First-principles data

At the LC-ωPBE level, Zn₂BeCdS₄ in P3m1, No. 156 (with the lattice vectors of MgBeZn₂S₄) shows a theoretical band gap of 8.20 eV.